Formula	Method	Remark	Result
P63mc CdS(10-10) on I-42d CuInSe2(101)	r2SCAN+rVV10	-	work of separation W_sep 0.62 J/m2; closest atomic contact across the interface 2.53 Å; interface dipole energy -0.32 eV
I2₁3 Hg₃S₂Cl₂ (100) contacted by Fm3̄m LaBi (100)	r2SCAN+rVV10 with HSE06 band edges	this method failed a lab check: a barrier's change between two metals on one substrate	n-type Schottky barrier height 0.13 eV; p-type Schottky barrier height 2.95 eV
Pm3̄m Na₃OCl (100) contacted by Pmmn Cu₃Sn (021)	r2SCAN+rVV10 with HSE06 band edges	this method failed a lab check: a barrier's change between two metals on one substrate	n-type Schottky barrier height 0.42 eV; p-type Schottky barrier height 3.25 eV
AlAs/Al0.375Ga0.625As0.5P0.5 on GaAs(001)	HSE06 + SOC	-	CBO (Al₀.₃₇₅Ga₀.₆₂₅As₀.₅P₀.₅ relative to AlAs) 0.086 eV; VBO (AlAs relative to Al₀.₃₇₅Ga₀.₆₂₅As₀.₅P₀.₅) -0.200 eV; calculated band gap Eg of AlAs 1.971 eV; calculated band gap Eg of Al₀.₃₇₅Ga₀.₆₂₅As₀.₅P₀.₅ 1.857 eV
a-Be₀.₇Hf₀.₃O₁.₃/InGaAs₂ interface	r2SCAN with hybrid band edges	a learned potential made the glass; this method failed its lab check	conduction-edge offset (Be₀.₇Hf₀.₃O₁.₃ relative to InGaAs₂) 3.339 eV; valence-edge offset (barrier for holes) 3.252 eV
ScAg on AlGaSb2(001)	r2SCAN with HSE06 band edges	this method failed its lab check	n-type Schottky barrier height 0.19 eV; p-type Schottky barrier height 0.66 eV
R3̄c Zr₃O (112̄3)/F4̄3m BeTe (110)	r2SCAN+rVV10	-	minimum distance across the interface d_min 2.56 Å; interface dipole potential -0.31 eV
P4/mbm YB4(001) on I4/mmm Ca4Sb2O(001)	r2SCAN+rVV10	this method failed a lab check: work of separation	ideal work of separation 2.04 J/m2
Ibam SiS₂ (010)/I4/mcm AgAuF₄ (100)	r2SCAN+rVV10	-	ideal work of separation 0.28 J/m2; minimum distance across the interface d_min 2.81 Å; interface dipole potential -0.86 eV
P2₁3 PdGa (100)/Fd3̄m Si (100)	r2SCAN+rVV10	-	minimum distance across the interface d_min 2.34 Å; interface dipole potential -0.41 eV
I4̄2d AgInS₂ (110) covered by I4̄2d CdGeAs₂ (110)	r2SCAN+rVV10 with HSE06 band edges	not checked against measurements	VBO (CdGeAs₂ relative to AgInS₂) 0.93 eV; CBO (CdGeAs₂ relative to AgInS₂) -0.07 eV
I4₁/amd TiO₂ (101) contacted by P6/mmm YCu₅ (101̄0)	r2SCAN+rVV10 with HSE06 band edges	this method failed a lab check: a barrier's change between two metals on one substrate	n-type Schottky barrier height 0.06 eV; p-type Schottky barrier height 3.53 eV
4H-SiC (0001̄)–CrB interface	r2SCAN with HSE06 band edges	this method failed its lab check	n-type Schottky barrier height 1.01 eV; p-type Schottky barrier height 2.13 eV
Pmmn RuB₂ (001)/R3c LiNbO₃ (112̄0)	r2SCAN+rVV10	-	minimum distance across the interface d_min 1.99 Å
ML WSi₂N₄/VSe₂ interface	r2SCAN+rVV10 with HSE06 band edges	this method failed a lab check: a barrier's change between two contacts, against spectra	n-type Schottky barrier height 2.17 eV; p-type Schottky barrier height 0.524 eV
Pca2₁ HfO₂ (100)/P4₂/mnm MoO₂ (001)	r2SCAN+rVV10	an idealized interface; this method failed its lab check	high-frequency (clamped-ion) inverse interface capacitance 4.0 m²/F; ΔEOT in the optical (ion-clamped) limit 1.4 Å
interface of AlGaN (81.25% Al) with InAlN (25% In), strained to GaN (0001)	HSE06 + SOC	-	CBO (In₀.₂₅Al₀.₇₅N relative to Al₀.₈₁₂₅Ga₀.₁₈₇₅N) -0.895 eV; calculated band gap Eg of Al₀.₈₁₂₅Ga₀.₁₈₇₅N 4.669 eV; calculated band gap Eg of In₀.₂₅Al₀.₇₅N 3.569 eV
R3̄ MgPSe₃ (0001) contacted by Pm3̄m NbRh₃ (111)	r2SCAN+rVV10 with HSE06 band edges	this method failed a lab check: a barrier's change between two metals on one substrate	n-type Schottky barrier height 1.61 eV; p-type Schottky barrier height 1.40 eV
interface of In₀.₁₈₇₅Al₀.₃₁₂₅Ga₀.₅As with InAlAs (12.5% In), strained to GaAs (001)	HSE06 + SOC	-	CBO (In₀.₁₂₅Al₀.₈₇₅As relative to In₀.₁₈₇₅Al₀.₃₁₂₅Ga₀.₅As) -0.008 eV; VBO (In₀.₁₈₇₅Al₀.₃₁₂₅Ga₀.₅As relative to In₀.₁₂₅Al₀.₈₇₅As) 0.327 eV; calculated band gap Eg of In₀.₁₈₇₅Al₀.₃₁₂₅Ga₀.₅As 1.550 eV; calculated band gap Eg of In₀.₁₂₅Al₀.₈₇₅As 1.869 eV
interface of MgS with CdMgS (62.5% Cd), strained to GaAs (110)	HSE06 + SOC	-	CBO (Cd₀.₆₂₅Mg₀.₃₇₅S relative to MgS) -0.956 eV; VBO (MgS relative to Cd₀.₆₂₅Mg₀.₃₇₅S) -0.763 eV; calculated band gap Eg of MgS 4.532 eV; calculated band gap Eg of Cd₀.₆₂₅Mg₀.₃₇₅S 2.813 eV
P2₁2₁2₁ ZnO₂H₂ (010)/P3̄m1 HfSe₂ (0001)	r2SCAN+rVV10	-	ideal work of separation 0.30 J/m2; minimum distance across the interface d_min 2.66 Å; interface dipole potential 0.68 eV
crystalline Ir₃Ta on an a-HfO₂ substrate	r²SCAN	a learned potential made the glass	metal work function after separation from the dielectric 4.777 eV; ideal work of separation with unrelaxed surfaces 2.846 J/m2
interface of Si₀.₂₁₈₇₅Ge₀.₇₁₈₇₅Sn₀.₀₆₂₅ with Ge, strained to Ge (001)	HSE06 + SOC	-	CBO (Ge relative to Si₀.₂₁₈₇₅Ge₀.₇₁₈₇₅Sn₀.₀₆₂₅) -0.051 eV; VBO (Si₀.₂₁₈₇₅Ge₀.₇₁₈₇₅Sn₀.₀₆₂₅ relative to Ge) -0.088 eV; calculated band gap Eg of Si₀.₂₁₈₇₅Ge₀.₇₁₈₇₅Sn₀.₀₆₂₅ 0.854 eV; calculated band gap Eg of Ge 0.716 eV
Al₃Pt on an a-Al₂O₃ substrate	r2SCAN with HSE06 band edges	a learned potential made the glass; doubtful	p-type Schottky barrier height 4.685 eV
I4₁/amd YSi₂ (001)/Pm3̄m CsCl (110)	r2SCAN+rVV10	-	minimum distance across the interface d_min 3.26 Å; interface dipole potential 0.81 eV
Pmc2₁ AlGaN₂ (010)/Fm3̄m HfN (100)	r2SCAN+rVV10	an idealized interface; this method failed its lab check	inverse interface capacitance with both electronic and lattice screening -0.7 m²/F; ΔEOT (relaxed ions) -0.3 Å
largely disordered BeSr on an a-Al₂O₃ substrate, interfacial oxygen 7 nm⁻²	r2SCAN with HSE06 band edges	a learned potential made the glass; doubtful	p-type Schottky barrier height 5.406 eV
P4/mcc TaTe4(100) on P-3m1 Co2AlSi2(11-20)	r2SCAN+rVV10	-	ideal work of separation 1.08 J/m2; minimum distance across the interface d_min 2.50 Å; work function difference (TaTe₄ minus Co₂AlSi₂) -0.18 eV
Pm3̄m YMg (100)/I4₁/a CaMoO₄ (001)	r2SCAN+rVV10	-	minimum distance across the interface d_min 2.17 Å; interface dipole potential -0.94 eV
P4̄m2 InGaAs₂ (001) [zincblende (100)] covered by F4̄3m GaSb (100), coincidence cell 4	r2SCAN+rVV10	not checked against measurements	VBO (GaSb relative to InGaAs₂) 0.48 eV; CBO (GaSb relative to InGaAs₂) 0.54 eV
P4/mmm TiAlN₂ (001) [rock salt (100)]/Amm2 BaTiO₃ (100)	r2SCAN+rVV10	this method failed a lab check: work of separation	ideal work of separation 4.13 J/m2
P2₁/m Zn₃Mo₂O₉ (001)/Fddd RuAl₂ (001)	r2SCAN+rVV10	-	ideal work of separation 1.31 J/m2; minimum distance across the interface d_min 1.82 Å; interface dipole potential 1.52 eV